Simulation summary

[HSE06 with spin–orbit coupling] tetragonal Zr2Ni2GaBi (I-42d): undoped Seebeck coefficient (a, 300 K) = -512 μV/K, undoped Seebeck coefficient (a, 600 K) = -237 μV/K, undoped Seebeck coefficient (a, 900 K) = -181 μV/K, undoped Seebeck coefficient (c, 300 K) = -61 μV/K, undoped Seebeck coefficient (c, 600 K) = -165 μV/K, undoped Seebeck coefficient (c, 900 K) = -167 μV/K
[DFT-r2SCAN] ZrRuTe (F-43m): electron Frohlich coupling = 0.355, electron polaron binding = 12 meV, electron polaron mass = 0.51 m_e, hole Frohlich coupling = 0.439, hole polaron binding = 15 meV, hole polaron mass = 0.79 m_e
[HSE06 with spin–orbit coupling] hexagonal CoAuS2 (P63/mmc): undoped conductivity over relaxation time (600 K) = 0.00011 ×10¹⁸ per Ω m s, undoped conductivity over relaxation time (900 K) = 0.0093 ×10¹⁸ per Ω m s
[HSE06 with spin–orbit coupling] hexagonal WO3 (P6/mmm), electrons: Seebeck coefficient at 900 K (doping 1e+18 per cm³) = -646 μV/K, Seebeck coefficient at 900 K (doping 1e+19 per cm³) = -448 μV/K, Seebeck coefficient at 900 K (doping 1e+20 per cm³) = -252 μV/K, Seebeck coefficient at 900 K (doping 1e+21 per cm³) = -74 μV/K
[r2SCAN and r2SCAN+rVV10] hexagonal SrCaAs2 (P-62m) (remark: signs depend on the cell's orientation): Pockels coefficient (r11) = -0.23 pm/V
[DFT-r2SCAN] triclinic La3Y5O12 (P1) (remark: without LO-TO splitting): top optical phonon = 567 cm⁻¹
[DFT-r2SCAN] Tl2Ni3Se4 (Fmmm): vibrational free energy (50 K) = 23 meV/atom, vibrational free energy (100 K) = 15 meV/atom, vibrational free energy (200 K) = -15 meV/atom, vibrational free energy (298 K) = -55 meV/atom, vibrational free energy (600 K) = -222 meV/atom, vibrational free energy (1000 K) = -504 meV/atom
[r2SCAN with spin–orbit coupling] β-dimagnesium silicide, p-type transport (remark: The undoped crystal's own electrons and holes change the coefficient by 10 μV/K or more up to 10¹⁹ per cm³ at 600 K and up to 10¹⁹ at 900 K, and the second set's often at heavier doping and lower temperature too. Those values, of which some even have their sign reversed, hang on the gap, and on giving electrons and holes the same relaxation time. r2SCAN usually makes a gap too narrow. HSE06 gives these bands a gap of 0.55 eV): Seebeck coefficient at 300 K (doping 1e+18 per cm³) = 564 μV/K, Seebeck coefficient at 300 K (doping 1e+19 per cm³) = 367 μV/K, Seebeck coefficient at 300 K (doping 1e+20 per cm³) = 179 μV/K, Seebeck coefficient at 300 K (doping 1e+21 per cm³) = 48 μV/K